DFT results

HgGeBi2 (I-42d, tetragonal) (+1.6% axial strain in the [110] direction) was studied in GGA-PBEsol, where its volume equals 35 Å³/atom.
Within PET-OMAD-S (machine-learned potential), gallium aluminum nitride (Ga5Al2N7) (Imm2, orthorhombic) (Imm2 ordered phase, 43% dissimilar pairs) is found to have an energy of formation of -0.9 eV/atom.
Within GGA-PBEsol, dilithium cyanamide (I4/mmm, tetragonal) is found to have a mean electron mass of 0.74 m_e.
Within PET-OMat-S (machine-learned potential), Pt2Si (P-62m) (+6.75% shear strain between [1-100] and [0001]) is found to have an energy relative to the unstrained cell of 15.69 meV/atom and a shear stress of 4.856 GPa.